{"formula": "LiPd2Ag3", "sg": "Cmmm", "xc": "DFT (r2SCAN)", "E_form [eV atom⁻¹]": -0.2}
{"formula": "B4NbY", "sg": "P6/mmm", "xc": "r2SCAN+rVV10", "E_form [eV atom⁻¹]": -0.8}
{"formula": "RuTe8S7O32", "sg": "P1", "xc": "DFT (r2SCAN)", "E_form [eV atom⁻¹]": -1.0}
{"formula": "Cs2AgVS4", "sg": "Fddd", "xc": "DFT (r2SCAN)", "E_form [eV atom⁻¹]": -1.2}
{"formula": "InLa3Mg2Pd3", "sg": "Ama2", "xc": "DFT (r2SCAN)", "E_form [eV atom⁻¹]": -0.7}
{"formula": "BiInO4", "sg": "P2/c", "xc": "DFT (r2SCAN)", "E_form [eV atom⁻¹]": -1.3}
{"formula": "AgCuZnSnTe4", "sg": "I-4", "xc": "hybrid DFT (HSE06)", "E_form [eV atom⁻¹]": -0.3}
{"formula": "As3In4Te", "sg": "I-42m", "xc": "r2SCAN+rVV10", "E_form [eV atom⁻¹]": -0.3}